evGW0 run on CaSO4 (calcium sulphate) (space group I4_1/a, #88) finished: calculated band gap = 10.20 eV
r2SCAN+U run on K2Tl2Ni3Cl10 (space group C2/m, #12) finished: density = 3.99 g/cm³, energy above competing phases = 9 meV/atom
DFT-r2SCAN run on NbMnP (space group P-62m, #189) finished: magnetisation with spins free to turn = 0.00 T, lead of the lowest order, collinear or not, over parallel spins = 223 meV per magnetic atom
r2SCAN+rVV10 run on TlCuTe (space group P6_3/mmc, #194) finished: volume = 27.1 Å³/atom
DD-RSH-CAM run on Mg(N3)2 (magnesium azide) (space group P2/m, #10) finished: calculated excess of the least direct gap over the band gap by DD-RSH-CAM = 0.62 eV
DFT-r2SCAN run on Pd3Zn4 (space group Immm) finished: volume = 13.9 Å³/atom
DFT-r2SCAN run on ScIrGe (space group Pnma, #62) finished: volume = 16.7 Å³/atom
DFT-r2SCAN run on TiFeAs (space group Pnma), no spin finished: volume = 13.3 Å³/atom
DFT-r2SCAN run on K2ICl (space group P4/mmm) finished: volume = 33.2 Å³/atom
HSEsol run on BaMgTe2 (space group I-42d) finished: energy above competing phases = 116 meV/atom
DFT-PBEsol run on Ti2Ni5Pt (space group Cmcm, #63) finished: net magnetic moment = 0.00 μB/atom
evGW0 run on NaCaSb (space group F-43m) finished: calculated band gap = 2.80 eV
DFT-r2SCAN run on UAsS (space group I4/mmm) finished: formation energy = -1.46 eV/atom
DFT-r2SCAN run on LiCaGdSn (space group F-43m) finished: formation energy = -0.48 eV/atom
r2SCAN+rVV10 run on Tl2CdSnTe4 (space group I-42m) finished: density = 7.27 g/cm³, energy above competing phases = -16 meV/atom, cohesive energy = 2.80 eV/atom
r2SCAN+rVV10 run on Ca6GeBi2 (space group P-62m, #189) finished: largest atomic moment = 0.14 μB, magnetisation = 0.08 T, size of the spin polarisation at Fermi level = 100 %, lead of parallel spins over the best other order = 47 meV per magnetic atom
r2SCAN+rVV10 run on AlAsO3 (aluminum arsenite) (space group P6_322, #182) finished: density = 4.04 g/cm³, energy above competing phases = 0 meV/atom, cohesive energy = 5.41 eV/atom
DFT-PBE run on Li5Si2 (space group R-3m, #166) finished: volume = 14.2 Å³/atom
DFT-PBE run on CaCdPb (space group P-62m, #189) finished: formation energy = -0.40 eV/atom
r2SCANh run on LiZnAl3P4 (space group P-42m, #111) finished: calculated least direct gap = 2.17 eV, density = 2.73 g/cm³, energy above competing phases = 51 meV/atom
DFT-r2SCAN run on Ti7Ag4 (space group I4/mmm, #139) finished: density = 6.77 g/cm³, energy above competing phases = 14 meV/atom, cohesive energy = 4.06 eV/atom, states at Fermi level = 0.71 per eV per atom
DFT-PBE run on BaB6 (barium hexaboride) (space group Pm-3m, #221) finished: density = 4.32 g/cm³, energy above competing phases = -432 meV/atom, cohesive energy = 6.06 eV/atom, states at Fermi level = 0.02 per eV per atom; vs observed: density = 4.36 g/cm³ (cubic, 289 K)
r2SCAN+D3 run on BaTeO3 (barium tellurite) (space group P2_1/m, #11) finished: density = 5.64 g/cm³, energy above competing phases = -30 meV/atom
DFT-r2SCAN run on Ni3Rh5Pt (space group Cmmm, #65) finished: formation energy = 0.00 eV/atom